Computed values

Task: estimate the rev-vdW-DF2 result for Pt(111) with adsorbed PtO(CH2CHCH2).
Answer: Bader net charge Q_ads -0.39 e, adsorption-induced work function change at a coverage of one adsorbate per 1.29 nm² -0.71 eV and maximum harmonic vibrational wavenumber of the adsorbate 3089 cm-1

Task: estimate the r²SCAN+rVV10 result for the reaction Si-O + HBr → Si-Br + H-O of one molecule with one Si-O bond in amorphous Si4O5N2 (at one 1.66 Å bond picked as typical, with the attacked Si bonded to 3 O and 1 N, and the leaving O to 2 Si at an angle of 93° to the bond, in the product) (remark: a learned potential made the glass; the attacked bond doesn't fully break).
Answer: distance between the attacked Si and the leaving O 1.83 Å, Si–Br distance (attacked atom to the molecule's Br) 2.31 Å, separation between the incoming molecule's Br and the transferred H 3.53 Å and distance between the leaving O and the transferred H 0.97 Å

Q: What does r²SCAN+rVV10 give for polar orthorhombic (Pca21) HfO2 with Al on 12.5% of the cation sites and Mo on 6.25% of the cation sites (stress-free, one quasi-random Hf26Al4Mo2O64 cell, single domain, axis 1 the long one and 3 along the polarization as counted from fluorite) (remark: not checked against measurements; uncertain, as one strain is very soft)?
A: The piezoelectric modulus d33 is -2.8 pm/V, the piezoelectric modulus d31 is -11.8 pm/V, the piezoelectric modulus d32 is -2.0 pm/V, the piezoelectric modulus d15 is -12.4 pm/V and the piezoelectric modulus d24 is 6.9 pm/V.

Task: estimate the r²SCAN with semicore states result for an In atom (bonded to 5 O at 2.07 to 2.20 Å) in a-InZnO (In:Zn = 5:1) (quenched sample no. 6, free of defects) (remark: such values missed their lab check, which had only other elements; a learned potential made the glass).
Answer: C_Q(¹¹⁵In) -149 MHz

Task: estimate the rev-vdW-DF2 result for the band of the C-H stretch of CH bonded to two C and Hf (5 modes per cell) at the reacting site after the step O-Hf(C5H5)(NMe2)(OH)* + H2O → O-Hf(C5H5)(OH)2* + HNMe2 (earlier: HfCp(NMe2)3 binds at O-H and loses NMe2 as HNMe2, then H2O replaces the grafted group's NMe2 with OH, releasing HNMe2) on low-cristobalite SiO2(101) (single-silanol coverage: 4.9 nm⁻²) (A_cell = 1.6 nm²) (remark: not checked against measurements; the product may have lower forms).
Answer: out-of-plane IR intensity per cell 0.6 km/mol

Q: What does HSE06-D3(BJ)//r²SCAN+rVV10 give for a neutral Be atom on In's site in unpassivated clean InSb(110) surface (lateral cell area of 1.80 nm²) (remark: r2SCAN+rVV10 missed its lab check; its electronic state is in doubt)?
A: The segregation energy from the 6th layer to the outermost layer, negative when segregation is favoured is 0.29 eV, the E(layer 2) − E(layer 6) is 0.09 eV, the segregation energy from the 6th to the 3rd atomic layer, negative if favorable is -0.02 eV and the E_seg(6→4), negative = favourable is -0.02 eV.

Q: What does PBEsol on HSE06 geometries give for a vanadium dopant on a Ga site in monoclinic InGaZnO4 (space group P2/m, No. 10) (Ga and Zn ordered in rows, charge 0, spin 1, about Cs symmetry, nucleus: Ga with 5 O at 1.87 to 2.17 Å, 3.32 Å from the atom with the most spin, mean of 2 alike)?
A: The ⁶⁹Ga nuclear quadrupole coupling eQV_zz/h is 8.13 MHz and the Voronoi atomic spin population ρ is 0.003 electrons.

Task: estimate the DD-r²SCAN + one-dimensional multiphonon theory with HSE06 coupling result for a pair made of a Cu dopant on a Zn site and an O vacancy in ZnO (spin state with total moment 1 μB for defect charge +2 and 0 μB for defect charge +1) (remark: from an extrapolated curve; such values missed their lab check badly, and real capture can be far faster).
Answer: direct NMP hole capture cross section, 300 K, charge state +1 1.3e-23 cm²

Q: What does rev-vdW-DF2//r²SCAN+rVV10 give for the reaction GeH4(g) → GeH3* + H* (dissociative adsorption; GeH3 goes to the N atom and H to the In atom) at two bonded surface atoms (bare In and bare N) on unpassivated clean InN(11-20) surface (lateral cell area of 1.40 nm²) (remark: not checked against measurements)?
A: The energy of adsorption before reaction, with negative values for bound states is -0.39 eV and the reaction energy from separated reactants to product is -1.32 eV.

Q: What does RPBE//r²SCAN+rVV10 give for the reaction O-H* + AlMe2(OiPr) → O-AlMe(OiPr)* + CH4 (first ligand exchange) on hydroxylated monoclinic ZrO2(-111), with 4.5 bridging OH per nm² (lateral cell size 1.33 nm²) (remark: r2SCAN+rVV10 missed its lab check on barriers)?
A: The Ea (from the adsorbed state) is 0.57 eV, the barrier height measured from the separated reactants is -0.40 eV and the reverse activation energy relative to the adsorbed products is 2.11 eV.

Q: What does DFT (PBEsol) give for the band of the rock of NH2 bonded to Hf and Si (mixed with the twist of NH2 bonded to Hf and Si; one mode per cell) at the reacting site after the step N-H* + HfCl4 → N-HfCl3* + HCl on β-phase Si3N4 (0001) surface with areal densities of 6.0 NH2/nm² and 6.0 NH/nm² (A_cell = 1.5 nm²) (remark: not checked against measurements; the product may have lower forms)?
A: The out-of-plane IR intensity per cell is 0.3 km/mol.

Q: What does optB88-vdW//rev-vdW-DF2 give for atomic O adsorbed on Al/Cu-terminated η2-CuAl(001) (axes b < c < a) (remark: the same calculation in rev-vdW-DF2 missed its lab check)?
A: The reaction energy of formation from gaseous H2O and gaseous H2 is -1.52 eV.